Simulation summary

Hf₂HgS [R-3m]; HSE06; calculated band gap: 0.00 eV
LaZrGe [I4/mmm]; r²SCAN; calculated band gap: 0.00 eV
SnWO₃ [P-1]; r²SCAN+rVV10; calculated band gap: 0.00 eV
K2Ti5O8N2 [C2/m]; r²SCAN+rVV10; calculated band gap: 2.19 eV
Mg2SBr2 [R-3m]; HSE06; calculated band gap: 5.04 eV
La₂PdPtBi₂ [P3m1]; HSE06 with spin-orbit coupling; calculated band gap: 0.00 eV
K2AgVS4 [Fddd]; HSE06; calculated band gap: 2.32 eV
sodium perchlorate [F-43m]; PBE0; calculated band gap: 7.07 eV